{"compound": "LiBeBN2", "space_group": "Pmma", "method": "r2SCAN+rVV10", "V/N [A^3/atom]": 8.4}